Compound & Symmetry & System & Theory & Remark & Result \\
\hline
tetragonal CaZn$_{2}$Si$_{2}$ & I4/mmm & r2SCAN-relaxed structure & PBEsol + Boltzmann transport with a constant mean free path & the same calculation in r2SCAN missed its lab check; a component's sign depends on the scattering that is assumed & ordinary weak-field Hall coefficient at 295 K (negative if electron-like) (field along a) 1.81 ×10⁻¹⁰ m³/C; ordinary weak-field Hall coefficient at 295 K (negative if electron-like) (field along c) -2.69 ×10⁻¹⁰ m³/C; ordinary weak-field Hall coefficient at 295 K (negative if electron-like) (averaged over directions) 0.314 ×10⁻¹⁰ m³/C \\
rhombohedral Au$_{5}$Sn & R32 & r2SCAN-relaxed structure & r2SCAN with spin–orbit coupling + Boltzmann transport with a constant mean free path & the same calculation in r2SCAN missed its lab check; the mean Hall coefficient's sign depends on the scattering that is assumed & ordinary weak-field Hall coefficient at 295 K (negative if electron-like) (field along a) 0.708 ×10⁻¹⁰ m³/C; ordinary weak-field Hall coefficient at 295 K (negative if electron-like) (field along c) 0.036 ×10⁻¹⁰ m³/C; ordinary weak-field Hall coefficient at 295 K (negative if electron-like) (averaged over directions) 0.484 ×10⁻¹⁰ m³/C \\
rhombohedral Mg$_{3}$Hg & R32 & r2SCAN-relaxed structure & r2SCAN + Boltzmann transport with a constant mean free path & this method missed its lab check; the mean Hall coefficient's sign depends on the scattering that is assumed; the bands' parts of the mean Hall coefficient nearly cancel, so unequal scattering could change even its sign & ordinary weak-field Hall coefficient at 295 K (negative if electron-like) (field along a) -0.637 ×10⁻¹⁰ m³/C; ordinary weak-field Hall coefficient at 295 K (negative if electron-like) (field along c) -1.20 ×10⁻¹⁰ m³/C; ordinary weak-field Hall coefficient at 295 K (negative if electron-like) (averaged over directions) -0.824 ×10⁻¹⁰ m³/C \\
full-Heusler YPd$_{2}$Sn & - & r2SCAN-relaxed structure & LAK + Boltzmann transport with a constant mean free path & the same calculation in r2SCAN missed its lab check; the lattice has imaginary phonons at 295 K in one or more functionals & ordinary weak-field Hall coefficient at 295 K (negative if electron-like) 3.79 ×10⁻¹⁰ m³/C \\
half-Heusler MgNiSb & F$\bar{4}$3m & r2SCAN-relaxed structure & PBEsol + Boltzmann transport with a constant relaxation time & the same calculation in r2SCAN missed its lab check on Hall coefficients for a constant mean free path & ordinary weak-field Hall coefficient at 295 K (negative if electron-like) 1.63 ×10⁻¹⁰ m³/C \\
cubic Ca$_{3}$Ir$_{4}$Ge$_{4}$ & I$\bar{4}$3m & r2SCAN-relaxed structure & r2SCAN + Boltzmann transport with a constant mean free path & this method missed its lab check; the bands' parts of the mean Hall coefficient nearly cancel, so unequal scattering could change even its sign & ordinary weak-field Hall coefficient at 295 K (negative if electron-like) -2.03 ×10⁻¹⁰ m³/C \\
cubic Sc$_{2}$Ir & Fd$\bar{3}$m & r2SCAN-relaxed structure & PBEsol + Boltzmann transport with a constant relaxation time & the same calculation in r2SCAN missed its lab check on Hall coefficients for a constant mean free path & ordinary weak-field Hall coefficient at 295 K (negative if electron-like) -12.5 ×10⁻¹⁰ m³/C \\
tetragonal PtPb$_{2}$ & I4/mcm & r2SCAN-relaxed structure & r2SCAN + Boltzmann transport with a constant mean free path & this method missed its lab check; the mean Hall coefficient's sign depends on the scattering that is assumed; the bands' parts of the mean Hall coefficient nearly cancel, so unequal scattering could change even its sign & ordinary weak-field Hall coefficient at 295 K (negative if electron-like) (field along a) 0.507 ×10⁻¹⁰ m³/C; ordinary weak-field Hall coefficient at 295 K (negative if electron-like) (field along c) -0.409 ×10⁻¹⁰ m³/C; ordinary weak-field Hall coefficient at 295 K (negative if electron-like) (averaged over directions) 0.202 ×10⁻¹⁰ m³/C \\
InP3 & R-3m & r2SCAN structure & r2SCAN with spin–orbit coupling + Boltzmann transport with a constant relaxation time & the same calculation in r2SCAN missed its lab check on Hall coefficients for a constant mean free path; the mean Hall coefficient's sign depends on the scattering that is assumed & ordinary weak-field Hall coefficient at 295 K (negative if electron-like) (field along a) -72.3 ×10⁻¹⁰ m³/C; ordinary weak-field Hall coefficient at 295 K (negative if electron-like) (field along c) -66.1 ×10⁻¹⁰ m³/C; ordinary weak-field Hall coefficient at 295 K (negative if electron-like) (averaged over directions) -70.2 ×10⁻¹⁰ m³/C \\
tetragonal YAu$_{2}$Si$_{2}$ & I4/mmm & r2SCAN-relaxed structure & PBEsol + Boltzmann transport with a constant mean free path & the same calculation in r2SCAN missed its lab check & ordinary weak-field Hall coefficient at 295 K (negative if electron-like) (field along a) 3.56 ×10⁻¹⁰ m³/C; ordinary weak-field Hall coefficient at 295 K (negative if electron-like) (field along c) 2.67 ×10⁻¹⁰ m³/C; ordinary weak-field Hall coefficient at 295 K (negative if electron-like) (averaged over directions) 3.26 ×10⁻¹⁰ m³/C \\
orthorhombic Y$_{3}$Ag$_{3}$Ga$_{8}$ & Immm & crystal structure from r²SCAN, cell edges a, b, c in order of increasing length & r2SCAN + Boltzmann transport with a constant relaxation time & this method missed its lab check on Hall coefficients for a constant mean free path & ordinary weak-field Hall coefficient at 295 K (negative if electron-like) (field along a) -15.2 ×10⁻¹⁰ m³/C; ordinary weak-field Hall coefficient at 295 K (negative if electron-like) (field along b) -5.76 ×10⁻¹⁰ m³/C; ordinary weak-field Hall coefficient at 295 K (negative if electron-like) (field along c) -15.4 ×10⁻¹⁰ m³/C; ordinary weak-field Hall coefficient at 295 K (negative if electron-like) (averaged over directions) -12.1 ×10⁻¹⁰ m³/C \\
La3Ir2 & R-3 & r2SCAN structure & r2SCAN with spin–orbit coupling + Boltzmann transport with a constant mean free path & the same calculation in r2SCAN missed its lab check; the structure isn't fully relaxed & ordinary weak-field Hall coefficient at 295 K (negative if electron-like) (field along a) -0.118 ×10⁻¹⁰ m³/C; ordinary weak-field Hall coefficient at 295 K (negative if electron-like) (field along c) -6.48 ×10⁻¹⁰ m³/C; ordinary weak-field Hall coefficient at 295 K (negative if electron-like) (averaged over directions) -2.24 ×10⁻¹⁰ m³/C \\
orthorhombic LiSr$_{2}$Ge$_{3}$ & Pnnm & crystal structure from r2SCAN, cell edges c, a, b in order of increasing length & PBEsol + Boltzmann transport with a constant relaxation time & the same calculation in r2SCAN missed its lab check on Hall coefficients for a constant mean free path; so anisotropic that a polycrystal's value can lie far from the mean; numerically unsure, as it hardly conducts in one direction & ordinary weak-field Hall coefficient at 295 K (negative if electron-like) (field along a) 8.28 ×10⁻¹⁰ m³/C; ordinary weak-field Hall coefficient at 295 K (negative if electron-like) (field along b) 16.3 ×10⁻¹⁰ m³/C; ordinary weak-field Hall coefficient at 295 K (negative if electron-like) (field along c) 19.7 ×10⁻¹⁰ m³/C; ordinary weak-field Hall coefficient at 295 K (negative if electron-like) (averaged over directions) 14.8 ×10⁻¹⁰ m³/C \\
B2 ScCd & Pm$\bar{3}$m & r2SCAN-relaxed structure & LAK + Boltzmann transport with a constant relaxation time & the same calculation in r2SCAN missed its lab check on Hall coefficients for a constant mean free path & ordinary weak-field Hall coefficient at 295 K (negative if electron-like) 1.52 ×10⁻¹⁰ m³/C \\
orthorhombic NaAuGe & Imm2 & crystal structure from r²SCAN, cell edges a, b, c in order of increasing length & PBEsol + Boltzmann transport with a constant relaxation time & the same calculation in r2SCAN missed its lab check on Hall coefficients for a constant mean free path; so anisotropic that a polycrystal's value can lie far from the mean & ordinary weak-field Hall coefficient at 295 K (negative if electron-like) (field along a) 3.93 ×10⁻¹⁰ m³/C; ordinary weak-field Hall coefficient at 295 K (negative if electron-like) (field along b) 1.28 ×10⁻¹⁰ m³/C; ordinary weak-field Hall coefficient at 295 K (negative if electron-like) (field along c) 4.35 ×10⁻¹⁰ m³/C; ordinary weak-field Hall coefficient at 295 K (negative if electron-like) (averaged over directions) 3.19 ×10⁻¹⁰ m³/C \\
tetragonal Nb$_{3}$Si & I$\bar{4}$ & r2SCAN-relaxed structure & HSE06 + Boltzmann transport with a constant relaxation time & the same calculation in r2SCAN missed its lab check on Hall coefficients for a constant mean free path; a component's sign depends on the scattering that is assumed & ordinary weak-field Hall coefficient at 295 K (negative if electron-like) (field along a) -15.4 ×10⁻¹⁰ m³/C; ordinary weak-field Hall coefficient at 295 K (negative if electron-like) (field along c) 10.9 ×10⁻¹⁰ m³/C; ordinary weak-field Hall coefficient at 295 K (negative if electron-like) (averaged over directions) -6.67 ×10⁻¹⁰ m³/C \\
cubic SrPdSi & P2$_{1}$3 & r2SCAN-relaxed structure & r2SCAN + Boltzmann transport with a constant relaxation time & this method missed its lab check on Hall coefficients for a constant mean free path & ordinary weak-field Hall coefficient at 295 K (negative if electron-like) 13.0 ×10⁻¹⁰ m³/C \\
hexagonal Ni$_{3}$N & - & r2SCAN-relaxed structure & HSE06 + Boltzmann transport with a constant mean free path & the same calculation in r2SCAN missed its lab check; so anisotropic that a polycrystal's value can lie far from the mean & ordinary weak-field Hall coefficient at 295 K (negative if electron-like) (field along a) 2.38 ×10⁻¹⁰ m³/C; ordinary weak-field Hall coefficient at 295 K (negative if electron-like) (field along c) 4.69 ×10⁻¹⁰ m³/C; ordinary weak-field Hall coefficient at 295 K (negative if electron-like) (averaged over directions) 3.15 ×10⁻¹⁰ m³/C \\
orthorhombic CuSe$_{2}$ & Pnnm & crystal structure from r2SCAN, cell edges c, a, b in order of increasing length & r2SCAN with spin–orbit coupling + Boltzmann transport with a constant mean free path & the same calculation in r2SCAN missed its lab check & ordinary weak-field Hall coefficient at 295 K (negative if electron-like) (field along a) 0.820 ×10⁻¹⁰ m³/C; ordinary weak-field Hall coefficient at 295 K (negative if electron-like) (field along b) 1.93 ×10⁻¹⁰ m³/C; ordinary weak-field Hall coefficient at 295 K (negative if electron-like) (field along c) 3.24 ×10⁻¹⁰ m³/C; ordinary weak-field Hall coefficient at 295 K (negative if electron-like) (averaged over directions) 2.00 ×10⁻¹⁰ m³/C \\
tetragonal Ca$_{3}$Hg$_{2}$ & P4/mbm & r2SCAN-relaxed structure & r2SCAN + Boltzmann transport with a constant mean free path & this method missed its lab check; the bands' parts of the mean Hall coefficient nearly cancel, so unequal scattering could change even its sign & ordinary weak-field Hall coefficient at 295 K (negative if electron-like) (field along a) -1.65 ×10⁻¹⁰ m³/C; ordinary weak-field Hall coefficient at 295 K (negative if electron-like) (field along c) 4.57 ×10⁻¹⁰ m³/C; ordinary weak-field Hall coefficient at 295 K (negative if electron-like) (averaged over directions) 0.421 ×10⁻¹⁰ m³/C \\
Pd5GaAs & P4/mmm & r2SCAN structure & PBEsol + Boltzmann transport with a constant mean free path & the same calculation in r2SCAN missed its lab check & ordinary weak-field Hall coefficient at 295 K (negative if electron-like) (field along a) 0.597 ×10⁻¹⁰ m³/C; ordinary weak-field Hall coefficient at 295 K (negative if electron-like) (field along c) -0.722 ×10⁻¹⁰ m³/C; ordinary weak-field Hall coefficient at 295 K (negative if electron-like) (averaged over directions) 0.157 ×10⁻¹⁰ m³/C \\
YIr3B2 & P6/mmm & r2SCAN structure & PBEsol + Boltzmann transport with a constant relaxation time & the same calculation in r2SCAN missed its lab check on Hall coefficients for a constant mean free path; so anisotropic that a polycrystal's value can lie far from the mean & ordinary weak-field Hall coefficient at 295 K (negative if electron-like) (field along a) 2.43 ×10⁻¹⁰ m³/C; ordinary weak-field Hall coefficient at 295 K (negative if electron-like) (field along c) -6.92 ×10⁻¹⁰ m³/C; ordinary weak-field Hall coefficient at 295 K (negative if electron-like) (averaged over directions) -0.688 ×10⁻¹⁰ m³/C \\
YPdSn & Pnma & r2SCAN structure, axes b < a < c & LAK + Boltzmann transport with a constant relaxation time & the same calculation in r2SCAN missed its lab check on Hall coefficients for a constant mean free path; a component's sign depends on the scattering that is assumed & ordinary weak-field Hall coefficient at 295 K (negative if electron-like) (field along a) 8.44 ×10⁻¹⁰ m³/C; ordinary weak-field Hall coefficient at 295 K (negative if electron-like) (field along b) 0.416 ×10⁻¹⁰ m³/C; ordinary weak-field Hall coefficient at 295 K (negative if electron-like) (field along c) 3.79 ×10⁻¹⁰ m³/C; ordinary weak-field Hall coefficient at 295 K (negative if electron-like) (averaged over directions) 4.21 ×10⁻¹⁰ m³/C \\
MAX-phase Nb$_{2}$GaC & - & r2SCAN-relaxed structure & HSE06 + Boltzmann transport with a constant relaxation time & the same calculation in r2SCAN missed its lab check on Hall coefficients for a constant mean free path; a component's sign depends on the scattering that is assumed; so anisotropic that a polycrystal's value can lie far from the mean & ordinary weak-field Hall coefficient at 295 K (negative if electron-like) (field along a) -3.88 ×10⁻¹⁰ m³/C; ordinary weak-field Hall coefficient at 295 K (negative if electron-like) (field along c) 0.161 ×10⁻¹⁰ m³/C; ordinary weak-field Hall coefficient at 295 K (negative if electron-like) (averaged over directions) -2.53 ×10⁻¹⁰ m³/C \\
simple cubic Sb & - & r2SCAN-relaxed structure & PBEsol + Boltzmann transport with a constant relaxation time & the same calculation in r2SCAN missed its lab check on Hall coefficients for a constant mean free path; without dispersion, so weakly bound layers or chains may lie too far apart; the lattice has imaginary phonons at 295 K in one or more functionals & ordinary weak-field Hall coefficient at 295 K (negative if electron-like) 0.172 ×10⁻¹⁰ m³/C \\
low-temperature triclinic IrTe$_{2}$ & - & crystal structure from r²SCAN, cell edges a, b, c in order of increasing length & HSE06 + Boltzmann transport with a constant relaxation time & the same calculation in r2SCAN missed its lab check on Hall coefficients for a constant mean free path; without dispersion, so weakly bound layers or chains may lie too far apart; the mean Hall coefficient's sign depends on the scattering that is assumed; so anisotropic that a polycrystal's value can lie far from the mean & ordinary weak-field Hall coefficient at 295 K (negative if electron-like) (averaged over directions) 0.361 ×10⁻¹⁰ m³/C \\
CsCl-type TiOs & - & r2SCAN-relaxed structure & r2SCAN with spin–orbit coupling + Boltzmann transport with a constant mean free path & the same calculation in r2SCAN missed its lab check & ordinary weak-field Hall coefficient at 295 K (negative if electron-like) 2.61 ×10⁻¹⁰ m³/C \\
monoclinic Ni$_{3}$Bi$_{2}$Se$_{2}$ & C2/m & r2SCAN-optimized geometry, lattice parameters a > b > c & LAK + Boltzmann transport with a constant mean free path & the same calculation in r2SCAN missed its lab check & ordinary weak-field Hall coefficient at 295 K (negative if electron-like) (averaged over directions) 2.08 ×10⁻¹⁰ m³/C \\
Au3Cd5 & I4/mcm & r2SCAN structure & PBEsol + Boltzmann transport with a constant mean free path & the same calculation in r2SCAN missed its lab check & ordinary weak-field Hall coefficient at 295 K (negative if electron-like) (field along a) -3.46 ×10⁻¹⁰ m³/C; ordinary weak-field Hall coefficient at 295 K (negative if electron-like) (field along c) -8.64 ×10⁻¹⁰ m³/C; ordinary weak-field Hall coefficient at 295 K (negative if electron-like) (averaged over directions) -5.19 ×10⁻¹⁰ m³/C \\
Nb2C & Pnma & r2SCAN structure, axes b < c < a & HSE06 + Boltzmann transport with a constant mean free path & the same calculation in r2SCAN missed its lab check & ordinary weak-field Hall coefficient at 295 K (negative if electron-like) (field along a) -12.7 ×10⁻¹⁰ m³/C; ordinary weak-field Hall coefficient at 295 K (negative if electron-like) (field along b) -23.3 ×10⁻¹⁰ m³/C; ordinary weak-field Hall coefficient at 295 K (negative if electron-like) (field along c) -8.64 ×10⁻¹⁰ m³/C; ordinary weak-field Hall coefficient at 295 K (negative if electron-like) (averaged over directions) -14.9 ×10⁻¹⁰ m³/C \\
tetragonal Lu$_{2}$Ni$_{2}$In & P4/mbm & r2SCAN-relaxed structure & HSE06 + Boltzmann transport with a constant relaxation time & the same calculation in r2SCAN missed its lab check on Hall coefficients for a constant mean free path & ordinary weak-field Hall coefficient at 295 K (negative if electron-like) (field along a) -2.63 ×10⁻¹⁰ m³/C; ordinary weak-field Hall coefficient at 295 K (negative if electron-like) (field along c) -7.32 ×10⁻¹⁰ m³/C; ordinary weak-field Hall coefficient at 295 K (negative if electron-like) (averaged over directions) -4.20 ×10⁻¹⁰ m³/C \\
cubic Pt$_{7}$Cu & Fm$\bar{3}$m & - & r2SCAN + Boltzmann transport with electron-phonon scattering & this method missed its lab check on Hall coefficients for a constant mean free path; may not be converged & ordinary weak-field Hall coefficient at 295 K (negative if electron-like) -0.014 ×10⁻¹⁰ m³/C \\